crystal	symmetry	system	theory	remark	CBM effective mass [m₀]
Cd1 I3 Li1	C2/m	-	rev-vdW-DF2	-	0.33
Mg2 O6 Sb1 Sc1	R3	-	r2SCAN	-	0.51
Ba1 Fe1 O6 S1	P312	-	r2SCAN	doubtful	3.30
Ag2 Br1 Cl3 Cs3 I1	I-4m2	-	r2SCAN	-	0.39
Cu1 F2 Li1 Pb2 S2	P-4m2	-3.6% equibiaxial strain in (001)	r2SCAN	-	0.32
C₁₄H₈S₂	P2₁/c	-	optB88-vdW	-	2.06
Ce1 F1 N1	R-3m	+3.6% shear, axes [1-100] and [0001]	HSE06	doubtful	4.67
pyrochlore scandium disilicate	Fd-3m	+2.25% shear, axes [001] and [110]	PBEsol	doubtful	1.81
Ag2 Cl6 In1 Na1	R3	-	r2SCAN	-	0.42
Au1 Li1 O4 Sr2	P4/mmm	-	r2SCAN	-	1.09
Cd1 O3 Sr2	I4/mmm	-	vdW-DF-C09	-	0.31
carbon dioxide (CO₂)	Pbcn	external pressure of 1 GPa	vdW-DF2	-	0.72
Pb1 S1 Se3 Zn3	P3m1	at the lattice parameters of PbCd₃SSe₃	r2SCAN	doubtful	0.23
Mg2Pd2TeSeO12	C2	-	r²SCAN+rVV10	-	1.82
C6H5NO3	P21/m	at 1 GPa	rev-vdW-DF2	-	2.19
N1 O2 Sr1 Ta1	Pmc2₁	ε_[010] = -2%, uniaxial	WC	-	0.65